First-principles data

## a-InGaZnO (In:Ga:Zn = 2:1:1), Ga atom (bonded to 4 O; 3.89 Å from the defect) at interstitial H (charge -1; as H on metal; nearest metals Zn at 1.6 Å, Ga at 1.8 Å, In at 3.0 Å, In at 3.2 Å and Zn at 3.3 Å)
DFT (r2SCAN) results
remark: such values missed their lab check; a learned potential made the glass; usually not the lowest form at this charge
quadrupole coupling C_Q of ⁷¹Ga: -8.6 MHz
field-gradient asymmetry η: 0.51

## amorphous Ga-Zn oxide (Ga:Zn = 2:1), Ga atom (bonded to 4 O at 1.80 to 2.00 Å), defect-free, quenched sample 2
HSE06 on r2SCAN geometries results
remark: such values missed their lab check; a learned potential made the glass
quadrupole coupling C_Q of ⁷¹Ga: 24.1 MHz

## amorphous Ga2O3 (a-Ga2O3), Ga atom (bonded to 4 O; 3.76 Å from the defect) at an O vacancy (charge 0; the missing O was bonded to 3 Ga; nearest metals Ga at 1.6 Å, Ga at 1.6 Å, Ga at 1.9 Å, Ga at 3.4 Å and Ga at 3.5 Å)
LAK on r2SCAN geometries results
remark: such values missed their lab check; a learned potential made the glass
quadrupole coupling C_Q of ⁷¹Ga: 9.4 MHz

## a-InGaZnO (In:Ga:Zn = 1:3:2), Ga atom (bonded to 4 O; 3.49 Å from the defect) at interstitial H (charge -1; as a hydroxyl; nearest metals Zn at 2.3 Å, Ga at 2.4 Å, Ga at 2.4 Å, In at 2.8 Å and In at 3.2 Å)
HSE06 on r2SCAN geometries results
remark: such values missed their lab check; a learned potential made the glass; metals trap two of the electrons, and in HSE06 such forms are almost never as stable as charge +1; includes a lasting rearrangement of the glass
quadrupole coupling C_Q of ⁷¹Ga: -16.8 MHz

## amorphous In-Ga oxide (In:Ga = 2:1), Ga atom (bonded to 4 O; to 5 O without the defect; 2.23 Å from the defect) at an O vacancy (charge +2; the missing O was bonded to 2 In and 2 Ga; nearest metals Ga at 2.2 Å, In at 2.6 Å, In at 2.7 Å, Ga at 2.7 Å and Ga at 3.4 Å)
HSE06 on r2SCAN geometries results
remark: such values missed their lab check; a learned potential made the glass
quadrupole coupling C_Q of ⁷¹Ga: 18.2 MHz

## InGaZnO4 in a low-density amorphous state at 5.24 g/cm³, Ga atom (bonded to 4 O at 1.81 to 1.89 Å) (the lower in coupling of 2 such), defect-free quenched configuration #2
HSE06 on r2SCAN geometries results
remark: such values missed their lab check; a learned potential made the glass
quadrupole coupling C_Q of ⁷¹Ga: -9.3 MHz

## amorphous In-Ga oxide (In:Ga = 1:5), Ga atom (bonded to 5 O; 3.72 Å from the defect) at an O vacancy holding one H (charge -1; as H on metal; the missing O was bonded to 3 Ga; nearest metals Ga at 2.1 Å, Ga at 2.2 Å, Ga at 2.3 Å, Ga at 3.1 Å and Ga at 3.7 Å)
DFT (r2SCAN) results
remark: such values missed their lab check; a learned potential made the glass; metals trap two of the electrons, and in HSE06 such forms are almost never as stable as charge +1; includes a lasting rearrangement of the glass
quadrupole coupling C_Q of ⁷¹Ga: -18.4 MHz
field-gradient asymmetry η: 0.18

## a-InGaZnO (In:Ga:Zn = 1:1:4), Ga atom (bonded to 4 O; 3.53 Å from the defect) at interstitial H (charge -1; as a hydroxyl; nearest metals Zn at 2.2 Å, Zn at 2.7 Å, In at 2.7 Å, Zn at 2.7 Å and Zn at 2.8 Å)
HSE06 on r2SCAN geometries results
remark: such values missed their lab check; a learned potential made the glass; it may ionize in a larger cell; metals trap two of the electrons, and in HSE06 such forms are almost never as stable as charge +1
quadrupole coupling C_Q of ⁷¹Ga: 15.5 MHz

## amorphous In-Ga-Zn oxide (In:Ga:Zn = 1:3:6), Ga atom (bonded to 4 O; 3.63 Å from the defect) at an O vacancy holding two H (charge +2; as one H on metal and a hydroxyl; the missing O was bonded to 1 Ga and 3 Zn; nearest metals Ga at 1.8 Å, Zn at 2.1 Å, Zn at 2.3 Å, Zn at 2.8 Å and Zn at 3.3 Å)
HSE06 on r2SCAN geometries results
remark: such values missed their lab check; a learned potential made the glass; the structure isn't a minimum in HSE06
quadrupole coupling C_Q of ⁷¹Ga: 17.3 MHz

## amorphous In-Ga mixed oxide with a molar In-to-Ga ratio of 3:1, Ga atom (bonded to 4 O; 3.84 Å from the defect) at interstitial H (charge -1; as a hydroxyl; nearest metals In at 2.5 Å, In at 2.7 Å, In at 2.7 Å, In at 2.7 Å and In at 2.8 Å)
DFT (r2SCAN) results
remark: such values missed their lab check; a learned potential made the glass; it may ionize in a larger cell; metals trap two of the electrons, and in HSE06 such forms are almost never as stable as charge +1
quadrupole coupling C_Q of ⁷¹Ga: 18.5 MHz
field-gradient asymmetry η: 0.71

## amorphous In-Ga-Zn oxide (In:Ga:Zn = 3:1:1), Ga atom (with a share of the trapped electrons; neighbours O at 1.92, 1.94 and 2.04 Å; nearest metal In at 2.76 Å; 1.43 Å from the defect) at an O vacancy holding one H (charge -1; as H on metal; the missing O was bonded to 3 In and 1 Ga; nearest metals Ga at 1.4 Å, In at 2.0 Å, In at 2.5 Å, In at 3.6 Å and Ga at 3.9 Å)
DFT (r2SCAN) results
remark: such values missed their lab check; a learned potential made the glass; metals trap two of the electrons, and in HSE06 such forms are almost never as stable as charge +1; the sign means little, as η is near 1
quadrupole coupling C_Q of ⁷¹Ga: 23.9 MHz
field-gradient asymmetry η: 0.86

## amorphous Ga-Zn oxide (Ga:Zn = 5:1), Ga atom (neighbours O at 1.87, 1.87, 1.94 and 1.95 Å; H at 1.68 Å; nearest metal Ga at 2.83 Å; 1.68 Å from the defect) at an O vacancy holding two H (charge 0; as two H on metals; the missing O was bonded to 2 Ga and 2 Zn; nearest metals Zn at 1.8 Å, Ga at 2.0 Å, Ga at 2.1 Å, Zn at 2.3 Å and Ga at 3.3 Å)
DFT (r2SCAN) results
remark: such values missed their lab check; a learned potential made the glass
quadrupole coupling C_Q of ⁷¹Ga: 14.3 MHz
field-gradient asymmetry η: 0.45